Computed values

| crystal | space group | system | method | surface formation energy [J/m²] |
|---|---|---|---|---|
| Ti3MoAl2 | P-3m1 | (10-12) surface | r2SCAN | 2.27 |
| Ta6NbW3 | P4/mmm | (111) surface | r2SCAN | 2.94 |
| Ta2V3Mn | R-3m | (0001) surface, no spin | r2SCAN | 3.51 |
| La2Ni2In | Pbam | (320) surface, non-spin-polarized | r2SCAN | 1.05 |